First-principles data

| formula | system | method | remark | result |
|---|---|---|---|---|
| methylated amorphous SiO2 with 2.8 Si-CH3/nm² and 1.4 OH/nm² (model of SiOCH) | reaction O-H* + HfCpCl3 → O-HfCl3* + CpH (HfCpCl3 = trichloro(cyclopentadienyl)hafnium), surface cell area 1.45 nm² | HSE06-D3(BJ)//r2SCAN+rVV10 | r2SCAN+rVV10 missed its lab check on barriers; one patch of a glass that a learned potential made; the slab may have a lower form | reaction barrier from the adsorbed state 1.28 eV; ΔE‡ relative to the separated reactants 0.38 eV |
| Si(111), with one OH on each top Si atom | reaction O-H* + HfCl4 → O-HfCl3* + HCl (first ligand exchange), 1.15 nm² supercell | r2SCAN+rVV10 | this method missed its lab check on barriers; the saddle covers only part of the step | energy barrier measured from the adsorbed state 0.29 eV; ΔE_TS with reactants at infinite separation as reference -0.87 eV; reverse barrier from an intermediate 0.36 eV; overall activation energy, largest rise from any state to a later one, with desorption included 0.29 eV |
| β-Si3N4(0001) with 6.0 NH2 and 6.0 NH per nm² | reaction N-H* + Si(nPr)Cl3 → N-Si(nPr)Cl2* + HCl (first ligand exchange), 1.50 nm² cell | ωB97M-V//r2SCAN+rVV10 with a CCSD(T) cluster correction | r2SCAN+rVV10 missed its lab check on barriers | energy barrier measured from the adsorbed state 0.57 eV; ΔE_TS with reactants at infinite separation as reference -0.01 eV |
| W (110), bare | reaction aniline → NHPh* + H* (by N-H scission), surface cell area 1.13 nm² | rev-vdW-DF2//r2SCAN+rVV10 | r2SCAN+rVV10 missed its lab check on barriers | reaction barrier from the adsorbed state 0.89 eV; ΔE‡ relative to the separated reactants -2.31 eV |
| H/Ge(111) at a coverage of one H on every top-layer Ge atom | etch step (*Ge)3GeH + H2O(g) → (*Ge)2GeH(OH) + *GeH (H2O breaking the Ge-Ge back bond), cell area 1.25 nm² | HSE06-D3(BJ)//r2SCAN+rVV10 | r2SCAN+rVV10 missed its lab check on barriers | activation energy E_a with respect to the adsorbed reactant state 2.12 eV; saddle-point energy relative to the separated-reactant asymptote 2.01 eV; back-reaction barrier 0.97 eV; overall E_a (max. rise from any state to a later state) 2.12 eV |
| TiN(100) (clean surface) | reaction [C4H7O]* + Mo(NtBu)2(NMe2)2 → NMe2* + [C4H7O]Mo(NtBu)2(NMe2)* (Mo(NtBu)2(NMe2)2 = bis(tert-butylimido)bis(dimethylamido)molybdenum) at a full inhibitor layer of butanal (bound by butanal → C4H7O* + ½ H2; 5.6 per nm²), surface cell area 1.78 nm² | rev-vdW-DF2//r2SCAN+rVV10 | not checked against measurements; from a constrained structure, not a true saddle; its electronic state is in doubt | reaction barrier from the adsorbed state 6.28 eV |
| Mo(110) with a terrace F density of 0.9 per nm² | etch step *MoOF3 + *F → MoOF4(g) (the Mo is an adatom, and takes F from the terrace), 1.12 nm² supercell | r2SCAN+rVV10 | not checked against measurements; a lower path may exist; other bonds change too | E_a 0.77 eV; backward barrier from the adsorbed product state 0.84 eV; overall energy barrier, desorption included (largest energy rise from any state to any later state) 4.80 eV |
| clean Si(001)-2×1, strained by +1.5% in its plane | reaction Ge (adatom) + Si (top layer) → Ge (top layer) + Si (adatom) (an adatom's exchange into the top layer), 2.44 nm² cell | RPBE//r2SCAN+rVV10 | not checked against measurements; a bare dimer is flat rather than buckled in some state; a spin crossing wasn't calculated; its electronic state is in doubt; on this stretched face a flat dimer may be lower | ΔE‡ (from an intermediate) 1.19 eV; reverse barrier height E_b,rev 0.60 eV; energetic span of the reaction path (largest rise from any state to a later one) 1.24 eV |